DFT results

Compound; System; Functional; Remark; Result
α-cristobalite SiO2(101) slab terminated by 4.9 single Si–OH groups per nm² of surface; etch step (*O)3SiCl + HF(g) → (*O)2SiClF + *OH (HF breaking the Si-O back bond), lateral cell size: 1.63 nm²; HSE06-D3(BJ)//r2SCAN+rVV10 with a CCSD(T) cluster correction; r2SCAN+rVV10 missed its lab check on barriers; "intrinsic activation barrier (referenced to the adsorbed reactants) 1.77 eV; ETS (relative to separated reactants) 1.18 eV; Ea (reverse) 0.48 eV"
otherwise clean silicon (001)-(2×1) surface; "reaction GeH3* → GeH2* + H* (decomposition of an adsorbed fragment; the group's H moves to a surface Si atom that is three or more bonds from its site, and its Ge atom bonds to a surface Si atom that is two bonds from its site) at the two atoms of one dimer (Si-GeH3 and Si-H), 2.36 nm² simulation cell"; r2SCAN+rVV10; "this method missed its lab check on barriers; a lower path may exist; its electronic state is in doubt; the path was followed in a higher electronic state"; "activation energy Ea 0.75 eV; energy barrier of the reverse step 1.58 eV"